First-principles data

1. RuNiCu9Al [P3m1]: HSE06 electronic DOS in a window of about ±0.4 eV centered on the Fermi energy 0.353 states/eV per atom
2. Hg2ZnSTe2 [I-4m2]: LDA atomic volume 28.1 Å³/atom